Calculated properties

hydrogen interstitial defect in a-In-Ti-O, In/Ti = 5/1, q = -1, H–In = 1.96 and 2.17 Å, nearest O at 2.52 Å from H / r2SCAN (remark: a learned potential made the glass; this method's wavenumbers just missed their lab check) / highest harmonic wavenumber of H: 1222 cm-1 / Bader charge of H: -0.52 e
pristine α-Al$_2$O$_3$(1$\bar{1}$02), ordered monolayer of the thiol C8H18S (R-SH → RS* + H*, R = octyl, H* on a surface anion) / r2SCAN+rVV10 on rev-vdW-DF2 geometries (remark: this kind of calculation missed its lab check) / packing density with the lowest energy per molecule (out of 2.74 and 4.11): 4.11 molecules/nm²
amorphous SiO2 with 2.1 OSiMe3 and 2.1 OH per nm², etch step (*O)3Si(OH) + HF(g) + NH3(g) → (*O)3SiF + H2O(g) + NH3(g) (HF replacing OH, with NH3 as the proton's relay), at the Si that starts bonded to O at 1.60, O at 1.61, O at 1.62 and O at 1.65 Å, whose 1.62 Å bond breaks, 1.45 nm² cell / transition-state theory on HSE06-D3(BJ)//r2SCAN+rVV10 with a ωB97M-V cluster correction (remark: r2SCAN+rVV10 missed its lab check on barriers; a proton is already shared or passed in the adsorbed state; one patch of a glass that a learned potential made; one site of one small amorphous model; the products lie above the transition state) / log10 of the rate constant of crossing the barrier in s⁻¹ (from the adsorbed state, 25 °C): -3.8 / log10 of the rate constant of crossing the barrier in s⁻¹ (from the adsorbed state, 250 °C): 3.3 / log10 of the rate constant of crossing the barrier in s⁻¹ (from the adsorbed state, 600 °C): 7.1
cubic In$_2$O$_3$ (space group Ia-3) in which Mn replaces 3.12% of the In atoms (9.5×10²⁰ cm⁻³), uncharged dopants in a regular array, each next to 6 oxygen atoms, r2SCAN lattice as before doping, point symmetry 2 at the dopant, SOC ignored / TASK on r2SCAN geometries (remark: not checked against measurements; another form is close in energy, and other methods may prefer it) / share of the conduction band edge on Mn: 0.5 % / spin splitting of the conduction band edge (minority minus majority): 0.020 eV
HfZrO4 (Pc), Al on Zr's site next to W on Hf's site, polar orthorhombic phase, Hf and Zr in alternate (001) planes, charge -2, spin 3/2, about C1 symmetry, nucleus: Zr with 7 O at 2.05 to 2.24 Å, 3.42 Å from the atom with the most spin / DD-PBE0 on HSE06 geometries (remark: hardly checked against measurements for such a metal; the isotropic part is numerically unsure by about 3 MHz; the isotropic part lacks core polarization) / isotropic ⁹¹Zr hyperfine coupling a: -5.72 MHz
freestanding (110)-oriented rutile TiO$_2$ (P42/mnm) film 6 cation layers thick, 2×1 cell, bare faces, 2 samarium in place of titanium and 1 oxygen vacancy per 38 Å² cell, dopants in the middle layers / r2SCAN+rVV10 (remark: not checked against measurements) / solution energy (taking up bixbyite Sm2O3 and giving off rutile TiO2): 0.769 eV per Sm / magnitude of the change on doping in the vacuum-level step: 0.45 eV
rutile SnO$_2$ (P4$_2$/mnm, no. 136), substitutional Ru impurity at the Sn site, charge 0, spin 1, about D2h symmetry, nucleus: Sn with 6 O at 2.06 to 2.07 Å, 3.7 Å from the atom with the most spin, mean of 4 alike / HSE06 (remark: the isotropic part lacks core polarization) / principal ¹¹⁹Sn hyperfine value (smallest in size): 14.2 MHz / principal ¹¹⁹Sn hyperfine value (middle in size): 14.4 MHz / principal ¹¹⁹Sn hyperfine value (largest in size): 15.7 MHz
substitutional W on a Ti site at the C54 TiSi$_2$(001)/Ta-terminated WC-type TaN(0001) coincidence interface, one solute atom per 1.38 nm², matched at 7:19 surface cells, rotated by 4.2°, TaN strained by -1.2% and -1.8%, with a the shortest axis and c the longest / r2SCAN (remark: not checked against measurements; an idealized interface, with no sites tried inside the TaN; the host has moments that may be an artifact; the conductor would break within itself first) / free-surface segregation energy from a substitutional site in bulk TiSi2 (negative if bound) (solute on the TiSi2 fracture surface): 0.13 eV
GaN, substitutional Ca impurity at the Ga site paired with the Ga self-interstitial, minimum-energy configuration at every charge state / r2SCAN (remark: not checked against measurements) / lowest principal value of the elastic dipole (positive if it expands the crystal) (charge 0): 26.0 eV / middle principal value of the elastic dipole (positive if it expands the crystal) (charge 0): 35.1 eV / highest principal value of the elastic dipole (positive if it expands the crystal) (charge 0): 48.6 eV
the reaction SiHOC(CH3)(CHC(CH3)(O))* → SiOC(CH3)(CHC(CH3)(O))* + H* on Pt(111) / optB88-vdW//rev-vdW-DF2 (remark: the same calculation in rev-vdW-DF2 missed its lab check) / activation barrier from the adsorbed reactant: 0.50 eV
the aqueous half-reaction [TiOF2(OH)2]²⁻ + H2O + H⁺ + e⁻ ⇌ [TiF2(OH)3(H2O)]²⁻ / LC-ωPBE-D3(BJ)/SMD//B3LYP-D4 with no outer waters (remark: the same calculation in ωB97M-V/SMD missed its lab check; the method's mean absolute error on like measurements is 0.44 V) / standard reduction potential vs SHE: -0.78 V
reaction Ir(EtCp)(cod)(g) + AlH3(N(CH3)3)(g) → IrAl(s) + cyclo[C(CHCH3)CHCHCHCH](g) + N(CH3)3(g) + 4 C2H4(g), cod: 1,5-cyclooctadiene / r2SCAN+rVV10//rev-vdW-DF2 (remark: this method missed its lab check, putting depositions too far uphill) / electronic reaction energy: 0.53 eV / reaction free energy with each gas at 1 bar (200 °C): -3.00 eV / reaction free energy with each gas at 1 bar (300 °C): -3.70 eV / reaction free energy with each gas at 1 bar (400 °C): -4.40 eV
an extra Zn atom in amorphous ZrSiO4, charge +2, Fermi level at mid-gap, mean over cells' lowest sites / r2SCAN (remark: not checked against measurements; a learned potential made the glass) / solution energy (against bulk Zn): -0.82 eV / solution energy (against a free Zn atom): -2.30 eV
Os (P63/mmc), N trapped at a vacancy, N next to 3 Os, including the vacancy's formation, N taken from NH3 with release of H2 / PBEsol on rescaled r2SCAN geometries (remark: not checked against measurements) / solution energy (without zero-point energy): 5.54 eV / solution energy (with zero-point energy from r2SCAN): 5.13 eV
zinc blende GaN co-doped with 8.33% Be and 8.33% Ti on the cation sites, fully relaxed, single Ga$_{40}$Be$_4$Ti$_4$N$_{48}$ SQS / HSE06 on r2SCAN+rVV10 geometries (remark: this method missed its lab check) / computed band gap (counting any defect levels): 3.35 eV
adsorbed atomic H on Si-terminated CoSi$_2$(111) precovered with 9.0 × 10¹⁴ Cl atoms/cm², 1.12 nm² surface supercell / rev-vdW-DF2 (remark: the surface itself rearranges; may include a further rebuilding of the surface) / shortest bond from adsorbate H to surface Co: 1.53 Å / shortest bond from adsorbate H to surface Si: 1.76 Å
amorphous phase of In-Ga-Zn-O with 2:3:1 cation stoichiometry, O atom (bonded to 1 In and 2 Ga; to 1 In and 3 Ga without the defect; 3.68 Å from the defect) at an O vacancy holding two H (charge +2; as one H on metal and a hydroxyl; the missing O was bonded to 2 In and 2 Ga; nearest metals Ga at 1.9 Å, Ga at 2.4 Å, In at 2.5 Å, In at 3.0 Å and In at 3.4 Å) / LAK on r2SCAN geometries (remark: such values missed their lab check; a learned potential made the glass) / quadrupole coupling C_Q of ¹⁷O: 4.74 MHz
Si, substitutional Al atom paired with a substitutional Zn atom, spin magnetic moments of 1 and 0 μB in charge states 0 and -1, respectively / DD-r2SCAN + one-dimensional multiphonon theory with HSE06 coupling (remark: depends on the cell's size; from an extrapolated curve; other routes probably dominate; such values missed their lab check badly, and real capture can be far faster) / direct multiphonon capture cross-section at 300 K (hole capture at charge -1): 7e-16 cm²
ZrN (Fm$\bar{3}$m, no. 225), random substitution of zirconium by titanium, concentration 6% on the zirconium sublattice, 2.9 per 100 sites overall / PBEsol / density: 7.30 g/cm³ / volume change from the perfect crystal with as many sites (uncertain by 0.5 points or more): -1.1 %
isolated Cr adatom on free-standing 1H-phase monolayer MoS$_2$ with one S vacancy in the top surface, strained biaxially by +4% (tensile), at the site where it settles coming from above, 80 atoms per repeat unit of the sheet / HSE06+rVV10 on r2SCAN+rVV10 geometries / highest filled level relative to the vacuum (on the atom's side): -5.93 eV / lowest empty level relative to the vacuum (on the atom's side): -4.85 eV
amorphous gallium zinc oxide with an atomic Ga:Zn ratio of 1:2, O atom (bonded to 1 Ga and 2 Zn; 3.89 Å from the defect) at interstitial H (charge -1; as a hydroxyl; nearest metals Zn at 2.5 Å, Ga at 2.5 Å, Zn at 2.6 Å, Ga at 2.7 Å and Zn at 2.8 Å) / LAK on r2SCAN geometries (remark: such values missed their lab check; a learned potential made the glass; it may ionize in a larger cell; metals trap two of the electrons, and in HSE06 such forms are almost never as stable as charge +1) / quadrupole coupling C_Q of ¹⁷O: 5.24 MHz
C$_2$H$_5$ on acac-precovered Ru(0001) (2.5 acac/nm²), 1.59 nm² cell, acac: acetylacetonate / rev-vdW-DF2 (remark: this method missed its lab check on clean surfaces; the clean surface's cell may differ in width) / change in adsorption energy from the clean surface (positive if weaker): 0.39 eV
SnO$_2$ (P42/mnm) heavily doped with Se to 1.7×10²¹ cm⁻³ (3.12% substitution of O), neutral dopants repeated periodically, r2SCAN lattice constants of the undoped host, site symmetry m (C$_s$), SOC neglected / HSE06 on r2SCAN geometries (remark: not checked against measurements; another form is close in energy, and other methods may prefer it) / dopant scattering potential for electrons (rms matrix element times cell volume, between states 0.82 Å⁻¹ apart and 1.90 eV from the band edge): 47 eV Å³
N in a subsurface interstice of the Mo/Si-terminated tetragonal MoSi$_2$(110) slab, N coverage of 1.9 atoms/nm², most favorable site 2.15 to 4.3 Å beneath the surface / rev-vdW-DF2 / height of N above the clean surface's top atoms: -2.75 Å / distance from N to the nearest Si: 1.78 Å / distance from N to the nearest Mo: 1.97 Å / Bader charge of N: -1.91 e
InP (F-43m) with Y on 6.25% of the In sites (1.2×10²¹ cm⁻³), periodic array of neutral dopants, at the undoped r2SCAN+rVV10 lattice, no spin-orbit coupling / LAK on r2SCAN geometries (remark: not checked against measurements) / dopant scattering potential for electrons (rms matrix element times cell volume, between states 1.07 Å⁻¹ apart and 0.81 eV from the band edge): 74 eV Å³
amorphous phase of In-Ga-Zn-O with 1:1:4 cation stoichiometry, Ga atom (bonded to 4 O; 2.78 Å from the defect) at an O vacancy holding two H (charge +2; as one H on metal and a hydroxyl; the missing O was bonded to 2 In and 2 Zn; nearest metals In at 1.9 Å, Zn at 2.1 Å, Zn at 2.2 Å, Ga at 3.1 Å and In at 3.2 Å) / r2SCAN (remark: such values missed their lab check; a learned potential made the glass) / quadrupole coupling C_Q of ⁷¹Ga: -27.5 MHz / field-gradient asymmetry η: 0.41
COOH* on Al-terminated D0₂₃ (tI16) ZrAl$_3$(110) / r2SCAN+rVV10//rev-vdW-DF2 (remark: the same calculation in rev-vdW-DF2 missed its lab check) / formation energy (against H2O(g), CH4(g) and H2(g)): 1.01 eV
amorphous phase of In-Ga-Zn-O with 2:1:3 cation stoichiometry, O atom (bonded to 1 In and 3 Zn; 3.21 Å from the defect) at an O vacancy holding one H (charge +1; as H on metal; the missing O was bonded to 2 In and 2 Zn; nearest metals Zn at 2.0 Å, In at 2.1 Å, In at 2.4 Å, Zn at 2.5 Å and Zn at 3.5 Å) / HSE06 on r2SCAN geometries (remark: such values missed their lab check; a learned potential made the glass) / quadrupole coupling C_Q of ¹⁷O: 1.98 MHz
SiBr adsorbed on silicon-terminated NbSi$_2$(10$\bar{1}$2) after deposition of 15.6 at./nm² of silicon, 1.53 nm² surface supercell / rev-vdW-DF2 (remark: the surface itself rearranges; an adsorbed state may be short-lived; the layer has a lower arrangement that the search missed; the layer is metastable) / shortest bond from adsorbate Si to surface Si: 2.30 Å / Si-Br bond length within the adsorbate: 2.25 Å
amorphous Ga-Zn oxide (Ga:Zn = 2:1), Zn atom (with a share of the trapped electrons; neighbours O at 2.03, 2.06 and 2.44 Å; nearest metal Ga at 2.43 Å; 1.74 Å from the defect) at an O vacancy (charge 0; the missing O was bonded to 2 Ga and 1 Zn; nearest metals Ga at 1.7 Å, Zn at 1.7 Å, Ga at 2.4 Å, Ga at 3.2 Å and Ga at 3.5 Å) / HSE06 ΔSCF on r2SCAN geometries (remark: not checked against measurements; a learned potential made the glass) / core-level Zn 2p binding-energy shift (relative to its element's mean in the defect-free film): 0.36 eV
gaseous MeCH=NH, name: ethanimine / binary-encounter-Bethe (BEB) theory on G0W0 levels//ωB97X-D3(BJ) (remark: not checked against measurements) / electron-impact ionization rate coefficient (Maxwellian electrons, kT = 2 eV): 1.3e-16 m³/s / electron-impact ionization rate coefficient (Maxwellian electrons, kT = 3 eV): 1.2e-15 m³/s / electron-impact ionization rate coefficient (Maxwellian electrons, kT = 5 eV): 8.6e-15 m³/s / electron-impact ionization rate coefficient (Maxwellian electrons, kT = 10 eV): 4.9e-14 m³/s
Si0.5Ge0.5(100), with OH on each dimer's Si and H on its Ge, on alternate sides of the row, recoil ejection of H from the surface, kick along the outward normal to the H atom, which has 1 H-Ge bond to the surface and lies 0.64 Å below the highest atom, 1.22 nm² cell at 0 K / PBEsol on r2SCAN geometries (remark: not checked against measurements) / frozen-atom removal energy (to take neutral H far away with every atom frozen): 3.15 eV